Computed values

## GaAlSb2 (space group P-4m2), W on Ga's site, an ordered alloy
DD-RSH-CAM results
remark: spin-orbit coupling matters here, and is left out; less sure for a partly filled d or f shell
transition level above valence band (+1/0): 0.59 eV
transition level below conduction band (+1/0): 0.57 eV
transition level above valence band (0/-1): 1.02 eV
transition level below conduction band (0/-1): 0.14 eV

## ferroelectric LiTaO3 (space group R3c), Nb on Li's site
r2SCAN with HSE06 band edges results
remark: less sure for a partly filled d or f shell; an unsure finite-size correction; the host's gap is unsure
transition level above valence band (+4/+3): 3.86 eV
transition level below conduction band (+4/+3): 1.58 eV

## rutile TiO₂ (space group P4₂/mnm, no. 136), Fe at the Ti position, net spin 4 μB at charge 0 and 5 μB at charge -1
r2SCAN results
remark: depends on the cell's size; this method missed its lab check
transition level above valence band (0/-1): 0.59 eV
transition level below conduction band (0/-1): 1.63 eV

## CuAu-I ordered In₀.₅Ga₀.₅As, complex of a vacant In site and Te at the As position, an ordered alloy, in its lowest form at each charge
HSE06 results
remark: not checked against measurements
transition level above valence band (-1/-2): 0.45 eV
pressure coefficient of the transition level's height above the valence band (-1/-2): 4 meV/GPa
pressure coefficient of the transition level's depth below the conduction band (-1/-2): 100 meV/GPa

## monoclinic ZrO₂, Er at the Zr position
HSE06 results
remark: the host's gap may be too narrow; not checked against measurements; 4f levels left out
transition level above valence band (+2/+1): 0.45 eV
transition level below conduction band (+2/+1): 4.84 eV
transition level above valence band (+1/-1): 0.90 eV
transition level below conduction band (+1/-1): 4.38 eV

## alpha-Al₂O₃ (space group R-3c, no. 167), complex of N at the O position and Mg at the Al position, in its lowest form at each charge
HSE06 results
remark: not checked against measurements
transition level above valence band (0/-1): 1.92 eV
pressure coefficient of the transition level's height above the valence band (0/-1): -2 meV/GPa
pressure coefficient of the transition level's depth below the conduction band (0/-1): 53 meV/GPa

## an extra Ir atom in amorphous Nb2O5, mean over cells' lowest sites
r2SCAN+rVV10 on r2SCAN geometries results
remark: not checked against measurements; a learned potential made the glass; a charge between them is left out, as it didn't stay on the guest
transition level above valence band (+1/-1): 2.73 eV

## α-MoTe₂, Er at the Mo position
HSE06 results
remark: a charge may not be stable; not checked against measurements; 4f levels left out
transition level above valence band (-2/-3): 1.14 eV
transition level below conduction band (-2/-3): 0.06 eV

## ordered Ga₀.₈₇₅Al₀.₁₂₅As (space group F-43m, no. 216), Nb at the Al position, an ordered alloy
G0W0 from r2SCAN + r2SCAN relaxation energies results
remark: spin-orbit coupling matters here, and is left out; less sure for a partly filled d or f shell; a charge may not be stable; not converged with the cell's size; not checked against measurements
transition level above valence band (+2/+1): 0.16 eV

## β-Ga2O3 (space group C2/m), N on O's site next to Zn on Ga's site, in its lowest form at each charge
DD-r2SCAN results
remark: the pair may not be bound; its two charges lie on unlike sites or axes; not checked against measurements
transition level above valence band (0/-1): 2.58 eV
pressure coefficient of the transition level's height above the valence band (0/-1): 0 meV/GPa
pressure coefficient of the transition level's depth below the conduction band (0/-1): 45 meV/GPa

## ordered Mg₀.₅Zn₀.₅O (space group Pmc2₁, no. 26), C at an interstitial site, an ordered alloy
r2SCAN with HSE06 band edges results
remark: a lower state may be missing; the host's gap may be too narrow
transition level above valence band (+1/0): 2.88 eV
transition level below conduction band (+1/0): 0.98 eV

## ordered Mg₀.₅Zn₀.₅Se (space group P-4m2, no. 115), Gd at the Zn position, an ordered alloy
r2SCAN+rVV10 with HSE06 band edges + a hydrogenic model with r2SCAN's band mass results
remark: the host's gap may be too narrow; this method missed its lab check; 4f levels left out
transition level above valence band (+1/0): 2.90 eV
transition level below conduction band (+1/0): 0.04 eV